Simulation summary

## ordered AlP0.2As0.8 [#160], neutral V_P, calculated in a cell of 40 atoms
DFT (LDA) results
remark: doubtful: the moment doesn't fit the electron count, so bands are partly filled on this k-mesh
total magnetic moment per cell: 0.557 μB
largest local magnetic moment (spin contribution): 0.101 μB

## AcH2 [Fm-3m], (111) surface, 13.5 Å film
r²SCAN+rVV10 results
work function: 2.29 eV